Simulation summary

We ran PBEsol on Sn<sub>4</sub>B<sub>2</sub>TeSe (P-6m2) and found that its formation energy is 0.3 eV/atom. When Fr<sub>2</sub>PdF<sub>6</sub> (Fm-3m) is calculated with HSE06, the formation energy is -2.2 eV/atom. When ordered CaSi<sub>0.25</sub>Ge<sub>0.75</sub> (Cm) is calculated with HSE06, the formation energy is -0.6 eV/atom. We ran LDA on Hf<sub>2</sub>ZrSe<sub>6</sub> (R-3) (remark: doubtful: it includes the strain energy of another functional's geometry) and found that its formation energy is -1.3 eV/atom. When In<sub>3</sub>GaAl<sub>2</sub>Sb<sub>6</sub> (Pmm2) is calculated with r2SCAN+D3(BJ) (remark: doubtful: it includes the strain energy of another functional's geometry), the formation energy is -0.2 eV/atom. We ran r²SCAN on Ta2Nb2CrN5 (P-6m2) and found that its formation energy is -1.1 eV/atom. We ran PET-OMat-S (machine-learned potential) on Pb<sub>5</sub>SSe<sub>3</sub>Te (R3m) and found that its formation energy is -0.5 eV/atom. We ran PET-OMat-S (machine-learned potential) on AuSn (Immm) and found that its formation energy is -0.2 eV/atom. Experiment gives AuSn (Δ, P63/mmc) a formation enthalpy of -30.45 kJ/mol (273 K). When SrCaBi4O8 (Cm) is calculated with MACE-MPA-0+D3(BJ) (machine-learned potential), the formation energy is -1.9 eV/atom. We ran r²SCAN on SrV<sub>2</sub>O<sub>4</sub> (Cmcm) and found that its formation energy is -2.8 eV/atom. We ran HSE06 on BeZn<sub>3</sub>Te<sub>3</sub>S (R3m) (remark: doubtful: it includes the strain energy of another functional's geometry) and found that its formation energy is -0.6 eV/atom. We ran PBEsol on CoAu3Al4 (P-3m1) and found that its formation energy is -0.3 eV/atom. We ran OFR2 on Co<sub>5</sub>Ag<sub>3</sub> (Pmm2) (remark: doubtful: it includes the strain energy of another functional's geometry) and found that its formation energy is 0.4 eV/atom. We ran TM on BaPbAs (P21/m) (remark: doubtful: it includes the strain energy of another functional's geometry) and found that its formation energy is -0.6 eV/atom. When TaZnAl2 (I-4m2) is calculated with HSE06, the formation energy is -0.2 eV/atom. When NiTa<sub>2</sub>F<sub>12</sub> (P-1) is calculated with MS-PBEl (remark: doubtful: it includes the strain energy of another functional's geometry), the formation energy is -2.8 eV/atom.